DFT results

CdMg<sub>4</sub>S<sub>3</sub>Se<sub>2</sub> [No. 160]
functional: DFT-LDA
effective mass of electrons: 0.21 m_e

CuInBr4 [C2/m]
functional: SCAN
effective mass of electrons: 0.43 m_e

Ge<sub>2</sub>Sc<sub>2</sub>Te<sub>5</sub> [No. 164]
functional: rVV10
effective mass of electrons: 0.52 m_e

beta-magnesium chloride [No. 164], +1% biaxial strain in the (0001) plane
functional: rVV10
effective mass of electrons: 0.36 m_e

HfZr<sub>2</sub>TiO<sub>8</sub> [No. 3]
functional: GGA-PBEsol
effective mass of electrons: 0.82 m_e

θ-alumina, -4.5% biaxial strain in the (001) plane, other dimensions held
functional: GGA-PBEsol
effective mass of electrons: 0.41 m_e

ordered Hf<sub>0.25</sub>Zr<sub>0.75</sub>O<sub>2</sub> [No. 115], -1.6% biaxial strain in the (001) plane
functional: PBEsol+SOC
effective mass of electrons: 0.85 m_e

Ga<sub>4</sub>Te<sub>2</sub>SeS [No. 156]
functional: SCAN
effective mass of electrons: 0.11 m_e